According to r²SCAN+rVV10, GeAsS (Pnna) (at 600 K) has a frequency ω at which the normalized cumulative κ<sub>L</sub> reaches 50% of 36 cm⁻¹ and a frequency ω at which the normalized cumulative κ<sub>L</sub> reaches 90% of 85 cm⁻¹.
At the r²SCAN level, Mn2RhSe4 (Cm) (at 600 K) (remark: metallic, and in good metals electrons carry most of the heat; the lattice part leaves out scattering by electrons, so may be too high) shows an a-axis lattice thermal conductivity of 0.79 W/(m·K), a κ<sub>lat</sub> (b axis) of 1.3 W/(m·K) and a lattice thermal conductivity along the c axis of 0.87 W/(m·K).
According to HSE06+SOC, electrons in Sr3SeO6 (P21/c) has a maximum S²σ/τ at 300 K of 11 ×10¹⁰ W/(m K² s), a maximum S²σ/τ at 600 K of 32 ×10¹⁰ W/(m K² s) and a maximum S²σ/τ at 900 K of 50 ×10¹⁰ W/(m K² s).
At the r²SCAN level, Zr5Sb3S (P63/mcm) (at 600 K) (remark: metallic, and in good metals electrons carry most of the heat; the lattice part leaves out scattering by electrons, so may be too high) shows a lattice thermal conductivity of 1.9 W/(m·K), a lattice thermal conductivity κ<sub>pure</sub> of isotopically pure material of 1.9 W/(m·K), a lattice thermal conductivity at a crystallite size of 100 nm of 1.7 W/(m·K), a phonon thermal diffusivity D<sub>ph</sub> of 0.96 mm²/s, an isochoric heat capacity per unit volume of 1.95 MJ/(m³ K) and a mode-heat-capacity-weighted average anharmonic linewidth as a percentage of frequency of 2.9.
At the r²SCAN+rVV10 level, Tl<sub>2</sub>ZrS<sub>3</sub> (P2<sub>1</sub>/m) (at 300 K) shows a frequency ω at which the normalized cumulative κ<sub>L</sub> reaches 50% of 31 cm⁻¹ and a frequency ω at which the normalized cumulative κ<sub>L</sub> reaches 90% of 180 cm⁻¹.
According to r²SCAN, BaV<sub>2</sub>SiO<sub>8</sub> (P-3) has a constant-volume specific heat capacity at 298 K of 0.529 J/(g K).
According to r²SCAN, Cr2N (P-31m) (at 300 K) has an a-axis lattice thermal conductivity of 26 W/(m·K), a κ<sub>lat</sub> (b axis) of 26 W/(m·K) and a lattice thermal conductivity along the c axis of 31 W/(m·K). As measured, it has a thermal conductivity of 21.71 W/(m K) (298 K) and a thermal conductivity of 22 W/(m K) (294 K, approximate value).
According to r²SCAN+rVV10, Ba2Cu2HfSe5 (C2/m) has a theoretical min. direct gap (incl. SOC) of 0.40 eV.
According to r²SCAN+U and HSE06, YBiNi2O6 (R3) has a highest polar longitudinal optical phonon frequency of 615 cm⁻¹.
At the r²SCAN level, KHC<sub>3</sub>O<sub>2</sub> (P2<sub>1</sub>/c) shows a total (electronic + ionic) dielectric constant of 5.
At the r²SCAN level, silver metasilicate (Ag<sub>2</sub>SiO<sub>3</sub>) (P2<sub>1</sub>2<sub>1</sub>2<sub>1</sub>) shows a one-dimensional r.m.s. amplitude of vibration of silver atoms at 298 K of 0.125 Å, a one-dimensional r.m.s. amplitude of vibration of silicon atoms at 298 K of 0.090 Å and a one-dimensional r.m.s. amplitude of vibration of oxygen atoms at 298 K of 0.112 Å.
According to r²SCAN, zinc cyanamide (ZnCN<sub>2</sub>) (I-42d) (at 600 K) has a size of cubic forces relative to harmonic forces in per cent for classical thermal motion of 23, a percentage of the inverse lifetime of heat-carrying phonons due to four-phonon collisions of 46 and a percentage contribution of tunneling to thermal conductivity of 25.
According to HSE06+SOC, holes in Hf<sub>2</sub>ZrSe<sub>6</sub> (C2/m) has a maximum PF/τ at 300 K with a Seebeck coefficient of at least 100 μV/K in magnitude of 5.2 ×10¹⁰ W/(m K² s).
According to r²SCAN+U, InCrVF<sub>6</sub> (P312) (at 300 K) has a median phonon group velocity (heat-carrying modes, minimum-κ direction) of 1.1 km s⁻¹ and a median lifetime of the phonons responsible for heat conduction along the hardest heat-flow direction of 3.7 ps.
According to r²SCAN+rVV10 and HSE06, C<sub>16</sub>H<sub>12</sub>MnN<sub>2</sub>O<sub>4</sub> (P-1) has a total (electronic + ionic) dielectric constant of 4.
At the r²SCAN+rVV10 and r²SCAN level, o-silicon diphosphide (Pnma) shows a mean polar LO phonon energy of 55 meV.
At the r²SCAN+U and HSE06 level, inverse trirutile Cr<sub>2</sub>TeO<sub>6</sub> shows a highest polar longitudinal optical phonon frequency of 811 cm⁻¹.
According to r²SCAN, CuScS<sub>2</sub> (C2/m) has a highest polar longitudinal optical phonon frequency of 376 cm⁻¹.
At the r²SCAN level, SrLaGaO4 (I4mm) shows a highest linear electro-optical (Pockels) coefficient of 3.20 pm/V, a maximum n³r of 28.7 pm/V and a maximum n³r/ε with ε along the applied field of 1.38 pm/V.
At the r²SCAN level, CuGa<sub>5</sub>Se<sub>8</sub> (P-42m) (at 600 K) shows an intragranular κ<sub>lat</sub> along the a axis (grain size 100 nm) of 2.3 W/(m·K), an intragranular κ<sub>lat</sub> along the b axis (grain size 100 nm) of 2.3 W/(m·K) and a lattice thermal conductivity along the c axis within a single 100 nm grain of 1.4 W/(m·K).
At the r²SCAN level, LaIr<sub>2</sub>O<sub>6</sub> (P-31m) shows a one-dimensional r.m.s. amplitude of vibration of lanthanum atoms at 0 K of 0.036 Å, a one-dimensional r.m.s. amplitude of vibration of iridium atoms at 0 K of 0.028 Å and a one-dimensional r.m.s. amplitude of vibration of oxygen atoms at 0 K of 0.056 Å.
According to r²SCAN+rVV10 and r²SCAN, BaSr<sub>2</sub>Sb<sub>2</sub> (P-3m1) has a dominant Raman mode frequency of 97 cm⁻¹, a percent area of the most intense Raman band of 70, a Raman efficiency of the strongest peak of 1600 ×10⁻⁹ per cm per sr, a total Raman efficiency S<sub>tot</sub> of 2300 ×10⁻⁹ per cm per sr and an orientationally averaged clamped-ion permittivity of 6.96.
According to r²SCAN, YWN<sub>3</sub> (R3c) (at 600 K) has an a-axis lattice thermal conductivity of 4.4 W/(m·K), a κ<sub>lat</sub> (b axis) of 4.4 W/(m·K) and a lattice thermal conductivity along the c axis of 3.4 W/(m·K).
At the r²SCAN level, zinc(II) selenide (ZnSe) (R3m) (at 300 K) shows a size of cubic forces relative to harmonic forces in per cent for classical thermal motion of 22, a percentage of the inverse lifetime of heat-carrying phonons due to four-phonon collisions of 16 and a percentage contribution of tunneling to thermal conductivity of 1.
According to r²SCAN, Sr<sub>2</sub>CuO<sub>2</sub>F<sub>2</sub> (I4/mmm) (at 300 K) has an a-axis lattice thermal conductivity of 8.5 W/(m·K), a κ<sub>lat</sub> (b axis) of 8.5 W/(m·K) and a lattice thermal conductivity along the c axis of 4.9 W/(m·K).
At the r²SCAN+rVV10 level, kermesite (antimony oxysulfide) (at 300 K) shows a frequency ω at which the normalized cumulative κ<sub>L</sub> reaches 50% of 36 cm⁻¹ and a frequency ω at which the normalized cumulative κ<sub>L</sub> reaches 90% of 266 cm⁻¹.
At the r²SCAN level, ZnN<sub>2</sub>H<sub>4</sub>Te (P2<sub>1</sub>) shows a refractive index for light polarized at θ = 1° from z and φ = 0° from x of 1.919, an index of refraction for b-polarized light of 2.192 and a refractive index for light polarized at θ = 89° from z and φ = 180° from x of 2.278.
At the r²SCAN+U level, Ba<sub>2</sub>Zn<sub>2</sub>Ga<sub>2</sub>Cr<sub>7</sub>Sn<sub>2</sub>O<sub>22</sub> (P-3m1) shows a Ba-projected ⟨ω<sub>ph</sub>⟩ of 93 cm⁻¹, a Zn-projected ⟨ω<sub>ph</sub>⟩ of 189 cm⁻¹, a Ga-projected ⟨ω<sub>ph</sub>⟩ of 255 cm⁻¹, a Cr-projected ⟨ω<sub>ph</sub>⟩ of 331 cm⁻¹, a Sn-projected ⟨ω<sub>ph</sub>⟩ of 206 cm⁻¹ and an O-projected ⟨ω<sub>ph</sub>⟩ of 461 cm⁻¹.
At the r²SCAN+SOC level, electrons in Y3CuSnS7 (P63) shows a maximum S²σ/τ at 300 K of 9.7 ×10¹⁰ W/(m K² s), a maximum S²σ/τ at 600 K of 21 ×10¹⁰ W/(m K² s) and a maximum S²σ/τ at 900 K of 26 ×10¹⁰ W/(m K² s).
According to r²SCAN, CBBF (CsBe<sub>2</sub>(BO<sub>3</sub>)F<sub>2</sub>) (R32) (at 300 K) has a median phonon group velocity (heat-carrying modes, minimum-κ direction) of 1.4 km s⁻¹ and a median lifetime of the phonons responsible for heat conduction along the hardest heat-flow direction of 6.9 ps.
According to r²SCAN+rVV10, praseodymium(III) bromide (PrBr<sub>3</sub>) (P6<sub>3</sub>/m) has a 298 K rms displacement ⟨u_c²⟩^(1/2) of praseodymium atoms of 0.091 Å, a Pr RMS displacement ⊥ c at 298 K of 0.105 Å, a 298 K rms displacement ⟨u_c²⟩^(1/2) of bromine atoms of 0.110 Å and a Br RMS displacement ⊥ c at 298 K of 0.112 Å.
At the r²SCAN level, CuAu-ordered InGaP2 (P-4m2) (remark: signs depend on the cell's orientation) shows a piezoelectric strain coefficient d<sub>15</sub> of 1.1 pC/N and a piezoelectric strain coefficient d<sub>31</sub> of 0.8 pC/N.